compound; functional; remark; dielectric constant κ (static)
melt-quenched amorphous Si–B–Li–O (28.3 at.% Si, 3.9 at.% B, 3.6 at.% Li and 64.2 at.% O); DFT (r2SCAN); a learned potential made the glass; 4.05
amorphous Hf79Si21 oxynitride with 7% N; DFT (r2SCAN); a learned potential made the glass; 16.0
melt-quenched amorphous Hf–La–Al–Si–O (13.6 at.% Hf, 11.4 at.% La, 9.2 at.% Al, 2.6 at.% Si and 63.2 at.% O); DFT (r2SCAN); a learned potential made the glass; 16.3
melt-quenched amorphous SiSe (atomic ratio Si:Se = 27:73); DFT (r2SCAN); a learned potential made the glass; 6.04
melt-quenched amorphous GeSbS (atomic ratio Ge:Sb:S = 13:16:71); DFT (r2SCAN); a learned potential made the glass; 10.5
amorphous Ge14S63Se23; DFT (r2SCAN); a learned potential made the glass; 5.68
amorphous Sb38Ge5Se57; DFT (r2SCAN); a learned potential made the glass; 24.8
amorphous Zr54Al46 oxide; DFT (r2SCAN); a learned potential made the glass; 16.6
melt-quenched amorphous SnGeTeS (atomic ratio Sn:Ge:Te:S = 14:47:15:24); DFT (r2SCAN); a learned potential made the glass; 30.1
amorphous Ge7Se69S24; DFT (r2SCAN); a learned potential made the glass; 7.03
amorphous In58Si23Sn13Ga6 oxide; DFT (r2SCAN); a learned potential made the glass; 12.8
melt-quenched amorphous GeSbTeSe (atomic ratio Ge:Sb:Te:Se = 16:27:43:14); DFT (r2SCAN); a learned potential made the glass; 40.1
amorphous In54Ga30Al16 oxide; DFT (r2SCAN); a learned potential made the glass; 14.3
amorphous As10Ge9In8Te73; DFT (r2SCAN); a learned potential made the glass; 31.4
melt-quenched amorphous Sn–Zn–Ge–O (15.4 at.% Sn, 15.4 at.% Zn, 7.7 at.% Ge and 61.5 at.% O); DFT (r2SCAN); a learned potential made the glass; 12.6
amorphous Ga36In32Zn22Hf10 oxide; DFT (r2SCAN); a learned potential made the glass; 14.6